r²SCAN+rVV10 run on freestanding (011)-oriented Hf0.5Zr0.5O2 thin film 8 cation layers thick, cut from the ferroelectric orthorhombic Pca2_1 phase, spontaneous polarization along c, Hf and Zr on alternating atomic planes, 1 × 2 lateral cell, positive face gains and negative face loses 1 O²⁻ per 75 Å² (remark: not checked against measurements) finished: bond length averaged over cation layer 1 counting inward from the face toward which the polarization points = 2.075 angstrom, bond length averaged over cation layer 2 counting inward from the face toward which the polarization points = 2.151 angstrom, bond length averaged over cation layer 3 counting inward from the face toward which the polarization points = 2.152 angstrom, bond length averaged over cation layer 4 counting inward from the face toward which the polarization points = 2.143 angstrom, bond length averaged over cation layer 5 counting inward from the face toward which the polarization points = 2.139 angstrom, bond length averaged over cation layer 6 counting inward from the face toward which the polarization points = 2.136 angstrom
r²SCAN+rVV10 run on unsupported (111) nanosheet comprising 3 cationic layers of m-HfO2 (P21/c), pristine surface (remark: not checked against measurements) finished: ⟨d_bond⟩ in cation layer 1 from the surface (both faces averaged) = 2.099 angstrom, ⟨d_bond⟩ in cation layer 2 from the surface (both faces averaged) = 2.119 angstrom